{"compound": "a-InGaZnO4 (6.9 OH/nm²)", "system": "reaction HfCl4 → HfCl3* + Cl*, 1.16 nm² cell, gas at 10 Pa", "method": "transition-state theory on optB88-vdW//r²SCAN+rVV10", "remark": "r2SCAN+rVV10 missed its lab check on sticking probabilities; a lower path may exist; an unconfirmed saddle; includes a rearrangement of the surface; one patch of a glass that a learned potential made; other bonds change too; the adsorbed molecule has a nearly broken bond; the slab has a lower form; with estimated vibrations", "Arrhenius activation energy Ea with the adsorbed state as initial state, T = 250 °C [eV]": 1.34, "log10 of the surface reaction rate constant relative to the adsorbed state, k in s⁻¹, T = 250 °C": -0.1, "log10 of the site-normalized forward reaction rate in s⁻¹ at 250 °C, treating the reaction as irreversible": -0.1}
{"compound": "sapphire (alumina)", "system": "point defect P(Al), charge -2", "method": "r²SCAN", "remark": "such values missed their lab check", "O 1s ΔBE (initial state, defective minus perfect crystal, 3-atom average at 1.9 Å from the defect center) [eV]": -0.62, "average initial-state O 1s core-level shift (CLS, binding-energy scale) from pristine bulk for 3 atoms in the shell 2.8 Å from the defect center, lower in value of the shell's 2 environments [eV]": -1.86, "initial-state O 1s core-level binding energy shift relative to the pristine crystal, averaged over 3 atoms at 2.8 Å from the defect center (higher value of 2 inequivalent site types at that distance) [eV]": -0.49, "O 1s ΔBE (initial state, defective minus perfect crystal, 3-atom average at 4.6 Å from the defect center) [eV]": -0.98, "defect-induced change in the 1s binding energy of one oxygen atom 4.7 Å from the center of the defect (initial-state model, relative to the perfect crystal) [eV]": -0.98}
{"compound": "WAlB", "space_group": "Cmcm", "system": "(010) top surface, current along [001], single crystal with fully diffuse surfaces", "method": "r²SCAN + a Boltzmann size-effect model", "remark": "not checked against measurements; its bulk resistivity comes from a calculation that missed its lab check", "line resistivity at 295 K (5 nm CD, aspect ratio 1) [μΩ·cm]": 65.3, "line resistivity at 295 K (10 nm CD, aspect ratio 1) [μΩ·cm]": 43.8, "line resistivity at 295 K (20 nm CD, aspect ratio 1) [μΩ·cm]": 32.3}
{"compound": "baddeleyite-type hafnium oxide", "system": "N(O)–F(i) complex, charge -1, spin 1/2, on the O site with 3 Hf at a mean 2.08 Å, about C1 symmetry, nucleus: Hf with 7 O at 2.04 to 2.25 Å, 4.37 Å from the atom with the most spin", "method": "r²SCAN on HSE06 geometries", "remark": "this charge is never the stable one", "atomic spin population (Voronoi partitioning) [electrons]": 0.004}
{"compound": "CHC(O)CF(O)O(a) → CHCO(a) + OCFO(a) on the copper (111) surface", "method": "RPBE//rev-vdW-DF2", "barrier height from the adsorbed reactant to the transition state [eV]": 0.57}
{"compound": "α-cristobalite SiO2(101) with 4.9 single silanols per nm²", "system": "O atom (in Cl3HHfInO2; bonded to H and In; accepting an H bond from O) of the adsorbed product of the step In-O-H* + HfCl4 → In-O-HfCl3* + HCl (earlier: InMe3 binds at O-H and loses Me as CH4, then H2O replaces the grafted group's Me with OH, releasing CH4 (twice)), coverage 0.61 per nm²", "method": "r²SCAN+rVV10", "remark": "the product may have lower forms", "r(O-H) [angstrom]": 0.96, "r(O-In) [angstrom]": 1.99, "H···acceptor distance of the hydrogen bond accepted from O [angstrom]": 1.70, "perpendicular height above the outermost heavy atom of the adsorbate-free substrate [angstrom]": 1.7}
{"compound": "amorphous ternary oxide containing gallium and zinc in a mole ratio of 2 to 1", "system": "Zn atom (neighbours O at 1.95, 1.96, 2.03 and 2.46 Å; nearest metal Zn at 3.01 Å; 2.07 Å from the defect) at an O vacancy holding one H (charge 0; as H on metal; the missing O was bonded to 2 Ga and 2 Zn; nearest metals Ga at 1.9 Å, Zn at 2.1 Å, Ga at 2.1 Å, Zn at 3.2 Å and Ga at 3.2 Å)", "method": "LAK on r²SCAN geometries", "remark": "not checked against measurements; a learned potential made the glass; the isotropic part lacks core polarization; this form is never the stable one in HSE06", "isotropic value of the ⁶⁷Zn hyperfine A tensor [MHz]": 44.2, "principal ⁶⁷Zn hyperfine coupling constant of smallest magnitude [MHz]": 40.8, "⁶⁷Zn hyperfine tensor eigenvalue of second-largest magnitude [MHz]": 41.2, "principal ⁶⁷Zn HFCC (largest in magnitude) [MHz]": 50.5}
{"compound": "ordered Hf0.5Zr0.5O2", "space_group": "Pc", "system": "V(O)–V(Zr) complex, polar orthorhombic phase, Hf and Zr in alternate (001) planes, charge -1, spin 1/2, on the O site with 1 Hf and 2 Zr at a mean 2.11 Å, about C1 symmetry, nucleus: O with 2 Hf at 2.10 to 2.11 Å and 1 Zr at 2.11 Å, 2.7 Å from the atom with the most spin", "method": "HSE", "remark": "this charge is never the stable one", "¹⁷O principal hyperfine coupling constant (smallest in magnitude) [MHz]": -1.88, "¹⁷O A-tensor eigenvalue of intermediate magnitude [MHz]": -2.14, "principal component of A(¹⁷O) with the largest absolute value [MHz]": -13.5, "core-polarisation term of the isotropic ¹⁷O HFCC [MHz]": 3.02}
{"compound": "rocksalt-structured AlN with 16.7% of its cation sites taken by Mg and 16.7% by Ti", "system": "stress-free, one quasi-random Al32Mg8Ti8N48 cell", "method": "r²SCAN", "remark": "the same calculation in r2SCAN+rVV10 missed its lab check", "energy difference from the wurtzite phase, E − E_wurtzite [meV per formula unit]": 139.1}
{"compound": "amorphous 10:1:1 indium-gallium-zinc oxide", "system": "In atom (bonded to 5 O; to 4 O without the defect; 3.53 Å from the defect) at interstitial H (charge -1; as H on metal; nearest metals In at 1.8 Å, In at 1.8 Å, In at 3.2 Å, In at 3.3 Å and In at 3.5 Å)", "method": "LAK on r²SCAN geometries", "remark": "such values missed their lab check, which had only other elements; a learned potential made the glass; usually not the lowest form at this charge; includes a lasting rearrangement of the glass", "¹¹⁵In NQCC (C_Q) [MHz]": 126}
{"compound": "4H-silicon carbide", "space_group": "P63mc", "system": "point defect Na(C), 4H polytype, hexagonal (h) C site, charge +3, Na relaxed off the site, like an interstitial beside a vacancy, no free-carrier scattering, 1e20 defects/cm³", "method": "r²SCAN + T-matrix and Boltzmann transport", "remark": "this method missed its lab check on dopants that give free carriers; the defect's scattering is probably a little low", "defect contribution to the mean phonon scattering rate at 2 THz [ns⁻¹]": 2.3, "defect contribution to the mean phonon scattering rate at 3 THz [ns⁻¹]": 100, "defect contribution to the mean phonon scattering rate at 4 THz [ns⁻¹]": 230, "defect contribution to the mean phonon scattering rate at 6 THz [ns⁻¹]": 56, "defect contribution to the mean phonon scattering rate at 8 THz [ns⁻¹]": 170, "defect contribution to the mean phonon scattering rate at 12 THz [ns⁻¹]": 170}
{"compound": "β-Si3N4(0001) with 6.0 NH2 and 6.0 NH per nm², after replacing 6.0 NH2 per nm² by Cl", "system": "reaction NH2(surface) + 1/2 Cl2(g) → Cl(surface) + 1/2 N2(g) + H2(g), 1.50 nm² cell", "method": "r²SCAN+rVV10", "remark": "not checked against measurements", "average reaction energy from zero to this coverage [eV]": -0.33}
{"compound": "diamond cubic silicon", "space_group": "Fd-3m", "system": "Ga(Si)–Sn(Si) complex, charge 0, spin 1/2, about C3v symmetry, nucleus: Si with 4 Si at 2.35 to 2.36 Å, 7.74 Å from the atom with the most spin, mean of 3 alike", "method": "DD-PBE0 on HSE06 geometries", "remark": "probably depends on the cell's size; the isotropic part lacks core polarization", "isotropic HFCC of ²⁹Si [MHz]": -2.37, "²⁹Si anisotropic HFCC A_aniso (A∥ = A_iso + 2A_aniso) [MHz]": -1.67}
{"compound": "gas-phase reaction TiCp2Me2 + H2 → TiCp2HMe + CH4", "method": "PBE0-D3(BJ)", "remark": "not checked against measurements", "ΔH(298 K) of reaction [kJ/mol]": -49.8, "entropy change of the reaction at 298 K and 1 bar [J/(mol K)]": 34}
{"compound": "Ru (0001), bare", "system": "HfCl4 adsorbed on a full inhibitor layer of iodoethane (bound by EtI → C2H4* + I* + ½ H2; 2.5 per nm²), 1.57 nm² cell, gas at 10 Pa", "method": "transition-state theory on r²SCAN+rVV10", "remark": "not checked against measurements; the inhibitors move aside, over an unknown barrier; with estimated vibrations", "log₁₀ of the equilibrium fractional surface coverage of the undissociated molecule at 250 °C, reactions excluded": -8.5}
{"compound": "tungsten", "space_group": "Im-3m", "system": "one sulfur atom captured by a single vacancy, S next to 9 W, including the vacancy's formation, S taken from H2S with release of H2", "method": "RPBE on rescaled r²SCAN geometries", "remark": "not checked against measurements", "solution energy without ZPE correction [eV]": 2.79, "heat of solution with the ZPE correction calculated in r2SCAN [eV]": 2.70}
{"compound": "Σ3 (111)[1-10] symmetric tilt grain boundary of CsCl-structured NiAl with substitutional S on Al sites", "system": "1.76 solute atoms per nm²", "method": "PBEsol + Landauer transport", "remark": "the same calculation in r2SCAN missed its lab check on pure metals' clean boundaries; may not be converged", "solute contribution to the specific grain boundary resistance [fΩ m²]": 0.191, "resistance-area product [fΩ m²]": 0.870, "mean probability of electron backscattering at the interface [%]": 48.5, "areal Landauer conductance [×10¹⁵ S/m²]": 0.5579}
{"compound": "the gas-phase dissociative ionization e⁻ + Hf(SiMe3)(OMe)3 → Hf(SiMe3)(OMe)2 + OCH3⁺ (rearranged) + 2 e⁻", "method": "ωB97M-V//ωB97X-D3(BJ)", "remark": "not checked against measurements", "thermochemical threshold at 0 K [eV]": 12.65}
{"compound": "CH4 adsorbed on GaN(0001), with OH on three in four of the top Ga atoms and H2O on the rest", "system": "coverage 0.95 per nm², intact", "method": "ωB97M-V//r²SCAN+rVV10", "remark": "not checked against measurements; the slab has an unscreened polarization field; the surface is metastable, as it has a lower form", "Ead (negative values indicate attraction to the surface) [eV]": -0.15}
{"compound": "fluorinated beta-Ga2O3(010), 11.6 F/nm²", "system": "ligand transfer F* + Al(C2H5)3 → C2H5* + AlF(C2H5)2, which hands C2H5 to a top Ga atom (originally bonded to 3 F and 2 O), 1.37 nm² cell", "method": "r²SCAN+rVV10", "remark": "the surface is metastable, as it has a lower form", "zero-point contribution to the reaction energy with reactants and products both at infinite separation [eV]": 0.05}
{"compound": "(Si2Ga)≡N• dangling bond near the Si3N4/polar GaN interfaces", "system": "1.1 Å into the amorphous Si3N4 from interface 1, the Ga face, (0001), of GaN against Si3N4", "method": "HSE", "remark": "one site in one model; this method missed its lab check", "defect transition level (+1/0) above EV of GaN [eV]": 1.29, "trap depth below the GaN conduction band edge, +1/0 transition [eV]": 1.92, "(+1/0) charge transition level above the VBM of amorphous Si3N4 [eV]": 0.80, "(+1/0) charge transition level below the CBM of amorphous Si3N4 [eV]": 3.65, "defect transition level (0/-1) above EV of GaN [eV]": 1.55, "trap depth below the GaN conduction band edge, 0/-1 transition [eV]": 1.66}
{"compound": "P21/c ZrO2 with 6.25% of the cations replaced by La, charge-balanced by O vacancies at 1.56% site concentration", "system": "clamped to the polar phase's (111) plane at +1% biaxial strain, in its own lowest orientation, one quasi-random Zr30La2O63 cell", "method": "r²SCAN+rVV10", "remark": "not checked against measurements", "calculated electronic band gap (counting any defect levels) [eV]": 3.93}
{"compound": "reaction Si(OH)3-OZr(OH)3 + H2O (aqueous Si–O cleavage, Zr silicate cluster model)", "system": "3 further explicit waters, in pure water, associative path", "method": "LC-ωPBE-D3(BJ)/SMD//B3LYP-D4", "remark": "this method missed its lab check; includes the metal's uptake of water; the metal may hold too few waters; forms with a further bridge, which can be much lower, were left out", "Gibbs free energy of the reactant complex relative to the separated reactants at 25 °C [kJ/mol]": -36.5, "Gibbs energy of activation for TS1 measured from the separated reactants (Si-O formation and H transfer, 25 °C) [kJ/mol]": 38.0, "ΔG(separated reactants → intermediate adduct) at 25 °C [kJ/mol]": 9.2, "ΔG(isolated reactants → transition state 2) for cleavage of the Si–O bond at 25 °C [kJ/mol]": 26.8, "relative Gibbs energy of the post-reaction complex (25 °C, separated reactants as zero) [kJ/mol]": -10.2}
{"compound": "amorphous TiO2 with 4.1 OH per nm²", "system": "reaction O-[C4H12NSi]* + Ru(EtCp)2 → O-Ru(EtCp)* + [C4H12NSi]EtCp* (Ru(EtCp)2 = bis(ethylcyclopentadienyl)ruthenium) at a full inhibitor layer of bis(dimethylamino)dimethylsilane (bound by SiMe2(NMe2)2 + H* → SiC4H12N* + C2H7N; 2.0 per nm²), less one molecule per cell,, 1.46 nm² cell", "method": "r²SCAN+rVV10", "remark": "an unconfirmed saddle; one patch of a glass that a learned potential made", "Bader partial charge on the reacting O atom in the transition-state structure [e]": -1.33, "Bader partial charge on the reacting Si atom in the transition-state structure [e]": 2.95, "Bader partial charge on the reacting Ru atom in the transition-state structure [e]": 0.77, "Bader partial charge on the reacting C atom in the transition-state structure [e]": -0.39}